Calculations on a neutral Al atom on C's site in clean diamond(001)-2×1 (1.01 nm² cell) with rev-vdW-DF2//r2SCAN+rVV10 (remark: r2SCAN+rVV10 missed its lab check; a structure isn't fully relaxed; its electronic state is in doubt) yield a segregation energy to the 4th atomic layer from the 9th, between the dimer rows (negative = energetically favored) of -1.97 eV.